With r2SCAN meta-GGA, we obtain for Ir2PdSn4 [R-3m] a states at Fermi level with spin-orbit coupling of 0.42 per eV per atom.
With r2SCAN meta-GGA, we obtain for Hf3FeRu4 [P4/mmm] a states at Fermi level with spin-orbit coupling of 0.25 per eV per atom and a cohesive energy with spin-orbit coupling of 6.50 eV/atom.
With r2SCAN+rVV10, we obtain for GdZrSb [I4/mmm] a states at Fermi level with spin-orbit coupling of 0.62 per eV per atom.
Calculations on Ca2SnBi4 [I4/mmm] with r2SCAN+rVV10 yield a states at Fermi level with spin-orbit coupling of 0.45 per eV per atom.
With r2SCAN+rVV10, we obtain for SrAu2Bi2 [I4/mmm] a states at Fermi level with spin-orbit coupling of 0.33 per eV per atom.
With r2SCAN meta-GGA, we obtain for NbWMo3 [C2/m] a states at Fermi level with spin-orbit coupling of 0.46 per eV per atom.
Calculations on Mn3PaO8 [C2/m] with r2SCAN+U yield a states at Fermi level with spin-orbit coupling of 0.36 per eV per atom.
Calculations on Mg2AgAuAs2 [Pm] with r2SCAN meta-GGA yield a states at Fermi level with spin-orbit coupling of 0.05 per eV per atom.
With r2SCAN meta-GGA, we obtain for CoAu2Sn6 [P21/c] a states at Fermi level with spin-orbit coupling of 0.48 per eV per atom.
With r2SCAN meta-GGA, we obtain for Au13Ga5 [Pm] a states at Fermi level with spin-orbit coupling of 0.24 per eV per atom.
Calculations on Ba4SbBr3 [P2/c] with r2SCAN+rVV10 yield a states at Fermi level with spin-orbit coupling of 0.48 per eV per atom.
With r2SCAN+rVV10, we obtain for Ag3TeSe [R-3m] a states at Fermi level with spin-orbit coupling of 0.013 per eV per atom.
With r2SCAN meta-GGA, we obtain for CoInTaSe3 [P21/m] a states at Fermi level with spin-orbit coupling of 0.19 per eV per atom.
With r2SCAN meta-GGA, we obtain for Rh6PdPt [C2/m] a states at Fermi level with spin-orbit coupling of 1.36 per eV per atom.
With r2SCAN meta-GGA, we obtain for TaV4Mn5 [P4/mmm] a states at Fermi level with spin-orbit coupling of 0.52 per eV per atom and a cohesive energy with spin-orbit coupling of 4.40 eV/atom.
With r2SCAN meta-GGA, we obtain for Ta2Nb5 [C2/m] a states at Fermi level with spin-orbit coupling of 1.33 per eV per atom and a cohesive energy with spin-orbit coupling of 6.69 eV/atom.